Q: What does PBEsol give for P21/c Hf$_{0.5}$Zr$_{0.5}$O$_{2}$ with 6.25% of the cations replaced by Yb, charge-balanced by O vacancies at 1.56% site concentration (stress-free, one quasi-random Hf15Zr15Yb2O63 cell)?
A: The mean static permittivity (at fixed strain) is 19.1, the lowest principal static permittivity (at fixed strain) is 16.0, the middle principal static permittivity (at fixed strain) is 19.9 and the highest principal static permittivity (at fixed strain) is 21.4.